formula, space group, functional, result
SiAs, I4mm, DFT (LDA), "resistivity times mean free path, ρλ (in the basal plane) 7.889 10⁻¹⁶ Ω m²; resistivity times mean free path, ρλ (along c) 54.72 10⁻¹⁶ Ω m²"
SrIrCuZn, R3m, DFT-PBEsol, "resistivity times mean free path, ρλ (in the basal plane) 15.56 10⁻¹⁶ Ω m²; Poisson's ratio (Hill average) 0.315; longitudinal speed of sound in a polycrystal 3.696 km/s; transverse speed of sound in a polycrystal 1.920 km/s; elastic Debye temperature 232.8 K"